First-principles data

Task: estimate the DFT (PBE) result for substitutional cadmium on the bismuth site in a sheet of Bi₂GeTe₄ (under +1% of biaxial strain in its plane, 1 in 8) (remark: doubtful: the k-mesh, or the interpolation on it, may be too coarse).
Answer: workfunction 4.61 eV

Q: What does DFT (PBEsol) give for a (11-20) slab of RuCuAl₄ intermetallic (No. 166) (4.1 Å film)?
A: The workfunction is 4.40 eV.

Q: What does vdW-DF-cx give for a (001) slab of rutile O₂V (7.0 Å film)?
A: The workfunction is 4.59 eV.
In experiments on O2V (P21/c), the work function is 4.81 eV.

Q: What does PW91 give for substitutional chlorine on the sulfur site in a sheet of SSeW (1 in 12) (remark: doubtful)?
A: The workfunction is 4.14 eV.